Crystal, Symmetry, Case, Method, Result
Sn5S2Se2Te, R3m, "+1.6% biaxial strain in the (10-10) plane, other dimensions held", HSE06 hybrid DFT, average nearest-neighbor distance 2.858 Å; minimum distance from S to its nearest neighbors 2.775 Å; maximum distance from S to its first-shell neighbors 3.207 Å
Ag2Zn2AlGaSe6, P1, "-4.5% uniaxial strain along [010], other dimensions held", HSE06 hybrid DFT, average nearest-neighbor distance 2.407 Å; minimum distance from Ag to its nearest neighbors 2.599 Å; maximum distance from Ag to its first-shell neighbors 2.616 Å
TaRu2In, Fm-3m, +6.75% shear strain between [110] and [001], r2SCAN meta-GGA, average nearest-neighbor distance 2.647 Å; minimum distance from Ru to its nearest neighbors 2.640 Å; maximum distance from Ru to its first-shell neighbors 2.843 Å
AuCuHgSnTe4, I-4, on the lattice of AgCuHgSnTe4, r2SCAN meta-GGA, average nearest-neighbor distance 2.667 Å; mean distance d_avg of the 4 nearest atoms from the Au site 2.743 Å
Cd4In2AsPN8, Pm, on the lattice of Zn4In2AsPN8, HSE06 hybrid DFT, average nearest-neighbor distance 1.826 Å; mean distance d_avg of the 4 nearest atoms from the Cd site 2.122 Å
BaZrPbO5, C2/c, "+1% biaxial strain in the (100) plane, other dimensions held", HSE06 hybrid DFT, average nearest-neighbor distance 2.132 Å; minimum distance from Pb to its nearest neighbors 2.046 Å; maximum distance from Pb to its first-shell neighbors 2.055 Å
wurtzite ZnO, P63mc, "+2.4% biaxial strain in the (10-10) plane, other dimensions held", HSE06 hybrid DFT, average nearest-neighbor distance 2.011 Å; minimum distance from O to its nearest neighbors 2.011 Å; maximum distance from O to its first-shell neighbors 2.026 Å
Sc3CoGa3Ge2, P-62m, "+1.5% uniaxial strain along [1-100], other dimensions held", r2SCAN meta-GGA, average nearest-neighbor distance 2.578 Å; minimum distance from Sc to its nearest neighbors 2.641 Å; maximum distance from Sc to its first-shell neighbors 3.174 Å
BaCu4P2, R-3m, "-3% biaxial strain in the (0001) plane, other dimensions held", r2SCAN meta-GGA, average nearest-neighbor distance 2.438 Å; minimum distance from P to its nearest neighbors 2.292 Å; maximum distance from P to its first-shell neighbors 2.606 Å
YCuGeS3, P21/m, on the lattice of YCuSnS3, HSE06 hybrid DFT, average nearest-neighbor distance 2.437 Å; mean distance d_avg of the 3 nearest atoms from the Ge site 2.480 Å
Ag5Cu3, P2/m, "+1.6% biaxial strain in the (001) plane, other dimensions held", r2SCAN meta-GGA, average nearest-neighbor distance 2.636 Å; minimum distance from Cu to its nearest neighbors 2.500 Å; maximum distance from Cu to its first-shell neighbors 3.135 Å
Cs3Cl2Br, P-6m2, "+1.6% uniaxial strain along [0001], other dimensions held", GGA-PBEsol, average nearest-neighbor distance 3.500 Å; minimum distance from Br to its nearest neighbors 3.586 Å; maximum distance from Br to its first-shell neighbors 3.586 Å
La6SbBi5, C2/m, "+1.5% uniaxial strain along [100], other dimensions held", r2SCAN meta-GGA, average nearest-neighbor distance 3.319 Å; minimum distance from Sb to its nearest neighbors 3.304 Å; maximum distance from Sb to its first-shell neighbors 3.329 Å
Ti4FeAu3, P4/mmm, "+1.5% biaxial strain in the (110) plane, other dimensions held", r2SCAN meta-GGA, average nearest-neighbor distance 2.754 Å; minimum distance from Fe to its nearest neighbors 2.549 Å; maximum distance from Fe to its first-shell neighbors 2.574 Å
Co3PtNi2, P2/m, "+2.25% uniaxial strain along [010], other dimensions held", GGA-PBEsol, average nearest-neighbor distance 2.450 Å; minimum distance from Co to its nearest neighbors 2.404 Å; maximum distance from Co to its first-shell neighbors 2.601 Å
CdMnGe, P4/nmm, on the lattice of CdMnSi, r2SCAN meta-GGA, average nearest-neighbor distance 2.555 Å; mean distance d_avg of the 9 nearest atoms from the Ge site 2.654 Å
TiTaRe4, F-43m, on the lattice of TiTaCr4, r2SCAN meta-GGA, average nearest-neighbor distance 2.555 Å; mean distance d_avg of the 6 nearest atoms from the Re site 2.419 Å
Nb4Al2BC, P312, on the lattice of Nb4Ga2BC, r2SCAN meta-GGA, average nearest-neighbor distance 2.351 Å; mean distance d_avg of the 12 nearest atoms from the Al site 2.998 Å
Ca4NiAu3, Pmm2, on the lattice of Ca4NiCu3, GGA-PBEsol, average nearest-neighbor distance 2.795 Å; mean distance d_avg of the 2 nearest atoms from the Au site 2.674 Å
TeSe3O, P1, "+3% biaxial strain in the (001) plane, other dimensions held", GGA-PBEsol, average nearest-neighbor distance 2.226 Å; minimum distance from Se to its nearest neighbors 2.323 Å; maximum distance from Se to its first-shell neighbors 2.840 Å
Al4N2PAs, R3m, "+3.6% biaxial strain in the (11-20) plane, other dimensions held", r2SCAN meta-GGA, average nearest-neighbor distance 2.070 Å; minimum distance from N to its nearest neighbors 1.926 Å; maximum distance from N to its first-shell neighbors 2.214 Å
ordered Sn1.75Si0.25C, P3m1, -, r2SCAN meta-GGA, average nearest-neighbor distance 2.118 Å; lattice constant a 3.476 Å; cell parameter along the c axis 25.06 Å; average first-shell bond length around the Sn site 2.583 Å
Cs2BaF4, I4/mmm, on the lattice of Cs2SrF4, r2SCAN meta-GGA, average nearest-neighbor distance 2.522 Å; mean distance d_avg of the 6 nearest atoms from the Ba site 2.429 Å
LuSbO4, I41/amd, on the lattice of LuVO4, HSE06 hybrid DFT, average nearest-neighbor distance 1.889 Å
Sc2Cu2Al, P4/mbm, on the lattice of Sc2Cu2In, r2SCAN meta-GGA, average nearest-neighbor distance 2.676 Å; mean distance d_avg of the 14 nearest atoms from the Al site 3.128 Å
CaCu, P63/mmc, on the lattice of SrCu, GGA-PBEsol, average nearest-neighbor distance 2.754 Å; mean distance d_avg of the 6 nearest atoms from the Ca site 3.054 Å
Sr2CuO2Cl2, I4/mmm, on the lattice of Ca2CuO2Cl2, r2SCAN meta-GGA, average nearest-neighbor distance 2.362 Å; mean distance d_avg of the 4 nearest atoms from the Sr site 2.552 Å
NaInCr2O8, C2/m, on the lattice of NaGaCr2O8, HSE06 hybrid DFT, average nearest-neighbor distance 1.718 Å; mean distance d_avg of the 6 nearest atoms from the In site 2.128 Å
WB4, Immm, +2.25% shear strain between [100] and [010], r2SCAN meta-GGA, average nearest-neighbor distance 1.873 Å; minimum distance from B to its nearest neighbors 1.790 Å; maximum distance from B to its first-shell neighbors 1.941 Å
Zr4Ir4Si3Ge, Pm, "-4.5% uniaxial strain along [100], other dimensions held", r2SCAN meta-GGA, average nearest-neighbor distance 2.531 Å; minimum distance from Ge to its nearest neighbors 2.487 Å; maximum distance from Ge to its first-shell neighbors 2.798 Å
La3Pd2Ge4, C2/m, "+1% uniaxial strain along [010], other dimensions held", r2SCAN meta-GGA, average nearest-neighbor distance 2.734 Å; minimum distance from La to its nearest neighbors 3.236 Å; maximum distance from La to its first-shell neighbors 3.381 Å
CrFBr2, Immm, on the lattice of CrFCl2, rev-vdW-DF2, average nearest-neighbor distance 2.182 Å; mean distance d_avg of the 2 nearest atoms from the Br site 2.440 Å